Simulation summary

corundum-type titanium sesquioxide (space group R-3c), Sn substituting for Ti, substitution level 1/16 by HSE06 → electronic density of states near the Fermi level (within about 0.4 eV) 0.168 states/eV per atom
trigonal Ni2AuInSb (space group P3m1), neutral vacant Sb site, calculated in a cell of 45 atoms by r²SCAN → electronic density of states near the Fermi level (within about 0.4 eV) 0.479 states/eV per atom